Simulation summary

aqueous conversion of [Ni(NO2)(H2O)4]⁺ (distorted octahedral, triplet, ligand bound by 2 O) to [Ni(NO2)(H2O)5]⁺ (octahedral, triplet, ligand bound by 1 N), balanced by liquid water; ligand, in any protonation state: nitrite by LC-ωPBE-D3(BJ)/SMD//B3LYP-D4 with no outer waters (remark: not checked against measurements) => ΔG° at 25 °C 0.1 kJ/mol